Substitutional Si on the Nb site in beta-niobium hemicarbide (1 in 18) was studied in vdW-DF3-opt2, where its electronic DOS in a window of about ±0.4 eV centered on the Fermi energy equals 0.458 states/eV per atom. Substitutional Re on the Mn site (8-fold site) in Mn3Al4 (I4/mmm, #139) (1 in 15) was studied in GGA-PBEsol, where its electronic DOS in a window of about ±0.4 eV centered on the Fermi energy equals 0.682 states/eV per atom, its electron spin polarization in an energy window around EF equals -30.44 %, its net spin magnetization integrated over the cell equals 2.773 μB and its largest atomic spin magnetic moment equals 1.105 μB. A neutral F vacancy in Rb2NaVF6 (Fm-3m) (30-atom cell) was studied in AM05, where its electronic DOS in a window of about ±0.4 eV centered on the Fermi energy equals 0.428 states/eV per atom, its electron spin polarization in an energy window around EF equals 100 %, its net spin magnetization integrated over the cell equals 7 μB and its largest atomic spin magnetic moment equals 2.288 μB. Within r²SCAN+SOC, Zr4InC2S (P-6m2, #187) is found to have an electronic DOS in a window of about ±0.4 eV centered on the Fermi energy of 0.251 states/eV per atom.